Calculated properties

PtAu in P-6m2, No. 187 by revPBE (remark: doubtful: it includes the strain energy of another functional's geometry) => relative energy E_rel vs. the CuPt-type polymorph 17.39 meV per atom
ordered Si0.5Ge0.5O2 in P-421m, No. 113 by DFT-PBE (remark: without LO-TO splitting) => top zone-centre optical mode 847 cm-1
SnGeSc2Sb2S8 in C222, No. 21, (001) in-plane biaxial strain of +1.5% by DFT-PBEsol => calculated band gap 0.20 eV
Co2PtSi6 in P-3m1 by DFT-PBEsol => DOS within ~0.2 eV of E_F 0.253 states/eV per atom
Ta3Ge4Si2 in C222, No. 21, uniaxial strain ε = +2% along [001] by DFT-PBEsol => DOS within ~0.2 eV of E_F 0.410 states/eV per atom, uniaxial normal stress (compression negative) 7.716 GPa
Cu2InAlO4 in P2/m by DFT-PBE => volume per atom 12.3 Å³/atom
InSbSe2Te, isolated sheet, fixed BiSbSe2Te cell by PW91 (remark: doubtful) => ionisation energy 5.72 eV
TaNbO5 in Pm, No. 6 by DFT (LDA) => cell length a 3.800 Å, unit-cell parameter b 3.819 Å, lattice parameter c 6.710 Å, crystal density 6.275 g/cm^3, average nearest-neighbor distance 1.905 Å, cell angle beta (conventional cell) 105.9 degrees
FeBr2, isolated sheet, fixed FeCl2 cell by DFT-PBE => average nearest-neighbor distance 2.583 Å, z_max − z_min of the atomic positions 3.175 Å, ⟨d⟩ from the Br site to its 3 NNs 2.583 Å
GeSi3C3Sn in P3m1 by MACE-MPA-0 (machine-learned potential) (remark: doubtful: it relaxed to a cell whose proportions differ from the given one's by over 8%) => polycrystalline shear modulus in the Voigt-Reuss-Hill approximation 44.97 GPa, VRH Young's modulus 119.6 GPa, single-crystal elastic constant C11 181.7 GPa, single-crystal elastic constant C12 64.56 GPa, single-crystal elastic constant C13 97.48 GPa, single-crystal elastic constant C33 178.8 GPa
Sr2InVO6 in P4/mmm, No. 123 by HSE03 => calculated band gap 0.00 eV
AuScSn2O6 in Pmm2, No. 25, under 5 GPa by DFT-PBE => harmonic average of the effective mass of holes over crystal directions 1.952 m₀
CdMg3S2Se2 in P3m1, No. 156, under 8 GPa by DFT-PBE => bulk elastic modulus 80 GPa
InBP2 in P-4m2, No. 115, (001) in-plane biaxial strain of +2% by DFT-PBE => lowest zone-centre optic mode frequency (negative when imaginary) 119.4 cm-1
Sr2HfNbO6 in P4/mmm, No. 123, fixed Ba2HfNbO6 cell by DFT-PBEsol => bulk elastic modulus 151 GPa
InGaNAs in R3m, No. 160 by PET-OMat-S (machine-learned potential) => volume per atom 19.7 Å³/atom